{"formula": "rhombohedral InGaSSe", "sg": "R3m", "case": "2D sheet, 3 monolayers", "xc": "PBE+D3(BJ)", "remark": "doubtful", "EA [eV]": 5.35}
{"formula": "InNbO4", "sg": "P2/c", "case": "(001) surface, 10.4 Å film", "xc": "PBE", "EA [eV]": 4.20}
{"formula": "orthorhombic WSeTe", "sg": "Imm2", "case": "2D sheet, 1-layer", "xc": "optB86b-vdW", "EA [eV]": 3.81}
{"formula": "CsK3Cl4", "sg": "R-3m", "case": "(11-20) surface, 9.2 Å film", "xc": "WC", "EA [eV]": 0.76}
{"formula": "GaSb", "case": "(11-20)-oriented film, film thickness ~8 Å", "xc": "PBE", "EA [eV]": 3.81}
{"formula": "fluorite-type SrCl2", "sg": "Fm-3m", "case": "(110) surface, 12.2 Å film", "xc": "r2SCAN", "EA [eV]": 1.14}
{"formula": "monoclinic ordered Sn0.5Ge0.5Te(010) slab", "sg": "Cm", "case": "8.6 Å slab", "xc": "PBEsol", "EA [eV]": 4.06}
{"formula": "GaAs", "case": "(110) film, about 8 Å thick", "xc": "r2SCAN", "EA [eV]": 3.91}
{"formula": "MgGeN2", "sg": "P3m1", "case": "(11-20) surface, 6.4 Å film", "xc": "PBE0@PBE", "EA [eV]": 3.27}
{"formula": "corundum-type In2O3(0001) slab", "sg": "R-3c", "case": "7.4 Å slab", "measured": "In2O3 (Ia-3): electron affinity = 4.5 eV", "xc": "r2SCAN", "EA [eV]": 4.65}
{"formula": "rutile-type SiO2(001) slab", "case": "9.4 Å slab", "measured": "SiO2 (amorphous): electron affinity = 0.9 eV (298 K)", "xc": "r2SCAN+rVV10", "EA [eV]": 3.75}
{"formula": "rock-salt SrO(001) slab", "case": "13.0 Å slab", "measured": "SrO (Fm-3m): electron affinity = 1 eV", "xc": "PBE", "EA [eV]": 1.16}